HSE06 run on AlCd2AgO4(110) surface in I-42m, top layer AgAlO2, then O, from the bulk band edges finished: electron affinity = 5.12 eV
r²SCAN with HSE06 band edges run on TaSr2N3 in Cmc21, C-on-N substitution, site 4a at 0 0.39 0.13 finished: zero phonon line (electron capture at charge 0) = 1.81 eV, relaxation energy (electron capture at charge 0) = 0.37 eV, mean phonon energy (electron capture at charge 0) = 66 meV, lower bound on the Huang Rhys factor (electron capture at charge 0) = 5.6, classical barrier to nonradiative capture (electron capture at charge 0) = 1.39 eV, emission peak if radiative (electron capture at charge 0) = 1.43 eV
r²SCAN with HSE06 band edges run on CuLa3GeS7 in P63, S monovacancy, site 6c at 0.11 0.59 0.73 (remark: further charges may be stable) finished: transition level above valence band (+2/0) = 0.79 eV, transition level below conduction band (+2/0) = 1.91 eV
r2SCAN run on monoclinic hafnium oxide in P21/c, Ca-on-Hf substitution paired with a Sr-on-Hf substitution (remark: the host may rearrange around Ca_Hf–Sr_Hf(-2)) finished: metastable transition level above valence band (-2/-3) = 1.45 eV
r²SCAN+rVV10 with HSE06 band edges run on monoclinic GeP in C2/m, Se on P's site, site 4i at 0.04 0 0.33, in the growth that favours it most finished: formation energy with Fermi level in mid gap = 0.82 eV
DD-RSH-CAM run on wolframite-type gallium tantalate in P2/c, Ta-on-Ga antisite defect finished: transition level above valence band (-1/-2) = 6.22 eV, transition level below conduction band (-1/-2) = 0.14 eV
r2SCAN run on Ti4YN6(100) surface in Cmcm, top layer Ti4YN6, then Ti4YN6 finished: outer atoms move out from slab middle (Y) = 0.10 Å, outer atoms move out from slab middle (Ti) = -0.24 Å
r²SCAN with HSE06 band edges run on γ-tellurium dioxide, native Te interstitial finished: zero phonon line (electron capture at charge +1) = 2.16 eV, relaxation energy (electron capture at charge +1) = 1.01 eV, mean phonon energy (electron capture at charge +1) = 39 meV, lower bound on the Huang Rhys factor (electron capture at charge +1) = 25.5, classical barrier to nonradiative capture (electron capture at charge +1) = 0.33 eV, emission peak if radiative (electron capture at charge +1) = 1.15 eV